{"compound": "α-quartz silica", "system": "S–O defect pair (S_O–O_i), charge +1, spin 1/2, about C1 symmetry, nucleus: S with 1 O at 1.57 Å and 1 Si at 2.17 Å, part of the defect and with the most spin", "method": "DD-PBE0 on HSE06 geometries", "remark": "the sign means little, as η is near 1", "CQ(³³S) [MHz]": 40.1}
{"compound": "ferroelectric orthorhombic hafnia", "system": "Zr–Zr defect pair (ZrHf–ZrHf), charge -1, spin 1/2, about C1 symmetry, nucleus: O with 2 Hf at 2.11 to 2.12 Å and 2 Zr at 2.20 to 2.26 Å, 2.2 Å from the atom with the most spin", "method": "r2SCAN on HSE06 geometries", "remark": "the electron may be partly the host's own; in a test radical the isotropic part was over 25% off the all-electron value", "Fermi contact hyperfine coupling a_iso of ¹⁷O [MHz]": -10.7, "¹⁷O dipolar hyperfine coupling T (A∥ = a_iso + 2T) [MHz]": -6.17}